Simulation summary

With PBE, we obtain for NaCu₄S₄ (sodium copper sulfide) [P3̄m1, #164] a volume of 17 Å³ per atom. With PBE+D3(BJ), we obtain for the (010) surface of Na6ZnSn2 [C2/m] (8.2 Å film) (remark: doubtful: it includes the strain energy of another functional's geometry) a surface energy of 0.5 J/m². Calculations on a sheet of BiSbSeTe2 with HSE06 yield an electron affinity of 4.3 eV. Calculations on the (001) facet of Ruddlesden-Popper barium orthostannate (13.3 Å film) with HSE06@PBE yield an ionization energy of 5.0 eV.